Calculations on the (10-10) surface of BaMg2 (P63/mmc) (16.8 Å film) with DFT-r2SCAN yield a density of states within about 0.2 eV of the Fermi level of 0.819 states/eV per atom.